DFT results

With DFT (PBEsol), we obtain for the (001) surface of Mn2Co in I41/amd (20.8 Å film) (remark: not the ground state; doubtful) a surface formation energy of 3.0 J/m^2.

Calculations on a vanadium substitutional on Mo in TaNbMoCr in F-43m, No. 216 (sublattice concentration 1/8) with r2SCAN meta-GGA yield a substitution energy E_sub of 0.3 eV.

Calculations on the (311) surface of cubic Mg2Si (d_slab = 11.4 Å) with HSE06 hybrid DFT (remark: doubtful: it includes the strain energy of another functional's geometry) yield a surface formation energy of 1.2 J/m^2.

Calculations on CdHg2S2Se in Cmc2_1, No. 36 with r2SCAN meta-GGA yield an a-axis length of 12.71 Å, a unit-cell parameter b of 7.343 Å and a unit-cell parameter c of 6.926 Å.

With r2SCAN meta-GGA, we obtain for S substituting for P in K3InP2 in C2/c (1 in 8) an a-axis length of 10.36 Å, a unit-cell parameter b of 14.58 Å, a unit-cell parameter c of 6.835 Å, a mean distance between the dopant and its 2 nearest neighbours of 2.777 Å and a change in average atomic volume of 2.134 %.

With r²SCAN+SOC, we obtain for a Sb_Bi center (5-fold site) in BaRhPdBi2 in P-1, No. 2 (sublattice concentration 1/12) a N(E) within ~0.4 eV of E_F of 0.583 states/eV per atom.

Calculations on a neutral V_Ga center (site 2 of 5) in Ga5AlP5Sb in Pmm2, No. 25 (24-atom supercell) with r2SCAN meta-GGA yield a mean outward displacement of first-shell atoms from the defect site of -0.042 Å and a maximum displacement of a host atom from its unrelaxed position of 0.136 Å.

Calculations on the (001) surface of VNbO4 in P2/c (5.0 Å film) with DFT (PBEsol) yield a surface formation energy of 1.1 J/m^2.

With r²SCAN+D3(BJ)-ATM+SOC, we obtain for a Sn_In center in Sc3InGaN5 in R3m, No. 160 (sublattice concentration 1/4) (remark: doubtful: it includes the strain energy of another functional's geometry) a substitution energy E_sub of 0.6 eV.

Calculations on a neutral V_In center (site 2 of 2) in CaIn2PbBr6 in R3, No. 146 (30-atom supercell) with HSE06 hybrid DFT yield a computed maximum gap around the Fermi energy of 1.801 eV, a computed energy gap between occupied and unoccupied states of 0.993 eV, a total magnetization of the cell of 1 μ_B and a maximum spin magnetic moment on a single atom of 0.409 μ_B.

With r2SCAN meta-GGA, we obtain for a Ge_Si center (next to 5 Si, 4 V and 1 W) in TaV2W2Si10 in I4/mmm, No. 139 (x_Ge = 10%) a N(E) within ~0.4 eV of E_F of 0.264 states/eV per atom.

With r2SCAN meta-GGA, we obtain for the (110) surface of Pd4Au5 in I4/mmm, No. 139 (d_slab = 12.0 Å) a computed band gap E_g of 0.0 eV.

Calculations on the (110) surface of ScHfN2 in P4/mmm, No. 123 (d_slab = 9.0 Å) with r²SCAN+D3(BJ)+SOC (remark: doubtful: it includes the strain energy of another functional's geometry) yield a surface formation energy of 1.9 J/m^2.

Calculations on Co4Ni5 in I4/mmm with EAM (force field) yield a V/N of 11 Å^3/atom.

Calculations on a neutral Sn vacancy (6-fold site) in a sheet of Sn2S3 (30-atom cell) with TPSS (remark: doubtful) yield an electron affinity (EA) of 4.4 eV.

With r²SCAN+SOC, we obtain for the (10-10) surface of LaPdIn in P-62m (6.6 Å film) (remark: doubtful: it includes the strain energy of another functional's geometry) a surface formation energy of 1.1 J/m^2.